DFT results

Compound  Symmetry  Theory  Remark  Formation energy referenced to the P3m1 phases of MgLaCuP₂ and MgLaCuAs₂ [meV per atom]
trigonal Mg₃La₃Cu₃As₅P  P31m  AM05  doubtful: it includes the strain energy of another functional's geometry  4.583